| Crystal | Symmetry | Case | Functional | Shortest F-Co distance [Å] | Displacement of F off the lattice site [Å] |
|---|---|---|---|---|---|
| Co | Fm3̄m, No. 225 | complex of substitutional Mn_Co with off-centre F_Co, supercell of 108 sites, pair distance 3.76 Å, ideal sites 4.30 Å apart, 2 shared host neighbours, F with 4 neighbouring Co | r2SCAN meta-GGA | 2.09 | 0.69 |